Simulation summary

Hf3Ti2Al3 (P63/mcm) | r2SCAN | largest atomic magnetic moment: 0.54 Bohr magnetons | saturation magnetisation μ_0M_s: 0.00 T | magnitude of the spin polarization at the Fermi level: 0.00 % | energy by which FM order is favored over the best competing order: -4 meV per magnetic atom
BiCoO₃ (bismuth cobaltite) (Pnma) | r2SCAN | cell volume per atom: 11 Å³/atom